We ran r2SCAN ΔSCF on r2SCAN+rVV10 geometries on an F atom (bonded to C, and to Hf of the surface) of intact adsorbed CH2F2 on amorphous HfO2 with 6.7 OH per nm² (coverage 0.84 per nm²) (remark: not checked against measurements; one small patch, and a learned potential made the glass) and found that its F 1s core-level shift (CLS) from the line of F bound to C in gas-phase CH₂F₂ is -1.02 eV, its initial-state term of ΔEB(F 1s) relative to F attached to C in CH₂F₂ gas is 0.76 eV and its final-state effect on the F 1s core-electron binding energy shift from F bonded to C in gaseous CH₂F₂ is -1.78 eV.

When Ca_Zr-F_O in baddeleyite (ZrO₂) (charge -1, on the O site with 3 Zr at 2.05 to 2.16 Å, atom: F with 2 Zr at 2.11 to 2.24 Å, 1 Ca at 2.24 Å and 2 O at 2.50 to 2.63 Å, part of the defect) is calculated with PBEsol ΔSCF on r2SCAN geometries (remark: such values missed their lab check, which had only other elements), the F 1s binding energy minus that of fluorine substituting for oxygen in charge state +1 is -0.68 eV.

We ran PBEsol ΔSCF on r2SCAN+rVV10 geometries on an F atom (bonded to Mo, and to 2 La of the surface; one of 2 alike) of intact adsorbed MoF6 on La₂O₃(0001) (hexagonal phase, clean surface) (coverage = 0.83/nm2) (remark: not checked against measurements; partly dissociated, with a bond stretched by over 18%; at best metastable, as a reacted form is lower; a bond of the surface opens; a little less sure, as it converged slowly) and found that its F 1s core-level shift (CLS) from the line of F bound to Mo in gas-phase MoF₆ is -4.02 eV.

We ran HSE06 ΔSCF on r2SCAN+rVV10 geometries on an F atom (in C4F5; bonded to C; F-C 1.31 Å; one of 2 alike) of reacted hexafluorobutadiene (split into C4F5 (on N) and F (on Si)) on NH₂/NH-terminated a-Si₃N₄ (4.3 NH₂ nm⁻², 4.3 NH nm⁻²) (coverage = 0.86/nm2) (remark: not checked against measurements; one small patch, and a learned potential made the glass; the surface is metastable, as it has a lower form; other products may be lower) and found that its F 1s CLS relative to the F atom bonded to C in gas-phase C₄F₆, d(F–C) 1.31 Å is -2.29 eV.